Simulation summary

## La7MoO32SnTa7(001) surface [P1]
r2SCAN meta-GGA results
remark: may be polar
surface energy per unit area: 0.98 J m⁻²

## La2NiCu2 [C2/m], (10-1) surface, no spin
r2SCAN meta-GGA results
surface energy per unit area: 1.04 J m⁻²